DFT results

When near-interfacial V_O (F added) in Si₄O₅N₂/Si(001) (depth in Si = 0.6 Å, relative to interface 2) is calculated with HSE (remark: one site in one model; this method missed its lab check), the (+1/0) charge transition level above the Si VBM is 0.51 eV and the (0/-1) charge transition level above the Si VBM is 0.92 eV. When interstitial H in the HfSiO₄/Si(001) interface region (0.6 Å into the Si from interface 1, the upper (001) face of Si against HfSiO4, bonded to 1 O at charge +1, bonded to 2 Hf at charge -1) is calculated with r²SCAN (remark: one site in one model; a metastable level in HSE06; its depth differs with its charge; the same calculation in HSE06 missed its lab check), the (0/-1) charge transition level above the Si VBM is 0.18 eV. When substitutional N on the Si site near the Si(001) surface covered with SiO₂ (1.5 Å inside Si, measured from interface 2, 2 O + 2 Si bonded) is calculated with r²SCAN (remark: one site in one model; one charge is only metastable; includes a wider rearrangement of the stack; its rebonding leaves an atom further out short of a bond; the same calculation in HSE06 missed its lab check), the (+1/0) charge transition level above the Si VBM is -0.25 eV. We ran TASK on an N vacancy near the interface of Si2N2O on Si(001) (1.4 Å into the amorphous Si2N2O from interface 1, at a site bonded to 3 Si) (remark: one site in one model; a metastable level in HSE06; includes a wider rearrangement of the stack; the same calculation in HSE06 missed its lab check) and found that its (0/-1) charge transition level above the Si VBM is 0.66 eV. We ran HISS on an N vacancy with added Cl near the interface of Si3N4 on Si(001) (0.1 Å into the Si from interface 1) (remark: one site in one model; one charge is only metastable; the defect moves or rebonds away from this site; includes a wider rearrangement of the stack; the same calculation in HSE06 missed its lab check) and found that its (0/-1) charge transition level above the Si VBM is 2.46 eV and its (0/-2) charge transition level above the Si VBM is 2.18 eV. We ran r²SCAN on an O vacancy near the interface of Hf₀.₅Zr₀.₅O₂/SiO₂ on Si(001) (in a-Hf₀.₅Zr₀.₅O₂, 1.7 Å from interface 2, the first SiO₂–Hf₀.₅Zr₀.₅O₂ interface, 3-fold Hf-coordinated site) (remark: one site in one model; a metastable level in HSE06; the same calculation in HSE06 missed its lab check) and found that its (+1/0) charge transition level above the Si VBM is 0.38 eV. When a vacancy on the Si site near the interface of the ZrO₂/SiO₂ layers on Si(001) (Si region, 7.2 Å from its upper (001) boundary with SiO₂ (interface no. 1), 4 Si in the site's first coordination shell) is calculated with r²SCAN (remark: one site in one model; a nearby site is lower; a lower state of another sort isn't counted; the defect moves or rebonds away from this site; the same calculation in HSE06 missed its lab check), the (0/-1) charge transition level above the Si VBM is 0.36 eV. When a Si vacancy defect near the (001) Si/HfO₂ interface (8.5 Å into the Si from interface 2, the lower (001) face of Si against HfO2, at a site bonded to 4 Si) is calculated with HSE (remark: one site in one model; this method missed its lab check), the (0/-1) charge transition level above the Si VBM is 0.78 eV, the (0/-1) charge transition level below the CBM of Si is 0.35 eV, the Et − Ev (0/-1), a-HfO₂ is 3.55 eV and the CTL (0/-1) depth below the a-HfO₂ CBM is 2.01 eV.